Calculated properties

r2SCANh gives Cu14MgHg6In13BS35 (P1) a calculated band-gap energy of 0.78 eV.